{"formula": "GaGeSb", "sg": "P-3m1", "xc": "r2SCAN", "density of states within about 0.2 eV of the Fermi level [states/eV per atom]": 0.052}
{"formula": "PdBiSn", "sg": "R3m", "xc": "LDA", "density of states within about 0.2 eV of the Fermi level [states/eV per atom]": 0.486}
{"formula": "CrFeIr2", "sg": "Pmmm", "case": "+2% (001) biaxial strain", "xc": "PBEsol", "remark": "doubtful", "density of states within about 0.2 eV of the Fermi level [states/eV per atom]": 1.037, "mean Fermi velocity [10⁵ m/s]": 3.284, "spin polarisation near the Fermi level [%]": -4.22, "largest spin moment on one atom [μB]": 2.427, "magnetocrystalline anisotropy (positive for an easy axis) [meV/atom]": -0.360, "magnetocrystalline anisotropy per volume (positive for an easy axis) [MJ/m³]": -4.404}
{"formula": "LaYSbAs", "sg": "R3m", "xc": "HSE06", "density of states within about 0.2 eV of the Fermi level [states/eV per atom]": 0.084, "shear modulus (Hill average) [GPa]": 41.42, "Young's modulus (Hill average) [GPa]": 102.9, "elastic constant C11 [GPa]": 116.6, "elastic constant C12 [GPa]": 34.27, "elastic constant C13 [GPa]": 47.04}
{"formula": "RuBi2AlO6", "sg": "R-3", "xc": "PBEsol", "density of states within about 0.2 eV of the Fermi level [states/eV per atom]": 0.446, "spin polarisation near the Fermi level [%]": -86.11, "shear modulus (Hill average) [GPa]": 59.24, "Young's modulus (Hill average) [GPa]": 158.2, "largest spin moment on one atom [μB]": 0.618, "Poisson's ratio (Hill average)": 0.335}
{"formula": "Ta4Co3", "sg": "P6/mmm", "xc": "r2SCAN", "density of states within about 0.2 eV of the Fermi level [states/eV per atom]": 0.916}
{"formula": "PtTaNbTe6", "sg": "Cm", "xc": "optB86b-vdW", "density of states within about 0.2 eV of the Fermi level [states/eV per atom]": 0.263}
{"formula": "LaMn2In2B", "sg": "P4/mmm", "case": "on the lattice of LaRu2In2B", "xc": "PBEsol", "density of states within about 0.2 eV of the Fermi level [states/eV per atom]": 0.732, "spin polarisation near the Fermi level [%]": 36.73, "largest spin moment on one atom [μB]": 2.503}
{"formula": "CdSnBi2", "sg": "Pmmn", "case": "keeping the HgSnBi2 lattice", "xc": "PBEsol", "density of states within about 0.2 eV of the Fermi level [states/eV per atom]": 0.487}
{"formula": "PbHg2Te3", "sg": "P-3m1", "case": "at 1 GPa", "xc": "PBEsol", "density of states within about 0.2 eV of the Fermi level [states/eV per atom]": 0.348}
{"formula": "ZrNbCN", "sg": "Pmma", "case": "+1% (001) biaxial strain", "xc": "LDA", "density of states within about 0.2 eV of the Fermi level [states/eV per atom]": 0.264}
{"formula": "ZrAl3-type Pd3In", "case": "-1% (001) biaxial strain", "xc": "LDA", "remark": "doubtful: the average over energy may be far from the value at the Fermi level itself, and can even change the other way", "density of states within about 0.2 eV of the Fermi level [states/eV per atom]": 0.437}
{"formula": "CaIrGaSn", "sg": "Cmc2_1", "case": "at p = 0.5 GPa", "xc": "HSE12s+SOC", "density of states within about 0.2 eV of the Fermi level [states/eV per atom]": 0.384}
{"formula": "PtCdIn", "sg": "P4/nmm", "xc": "r2SCAN", "density of states within about 0.2 eV of the Fermi level [states/eV per atom]": 0.418}
{"formula": "Cr2Fe", "sg": "Fmmm", "xc": "PBEsol", "density of states within about 0.2 eV of the Fermi level [states/eV per atom]": 0.860, "mean Fermi velocity [10⁵ m/s]": 3.767, "spin polarisation near the Fermi level [%]": 11.11, "largest spin moment on one atom [μB]": 1.914}
{"formula": "Ta2CoNiSi4", "sg": "Pm", "xc": "AM05", "density of states within about 0.2 eV of the Fermi level [states/eV per atom]": 0.412}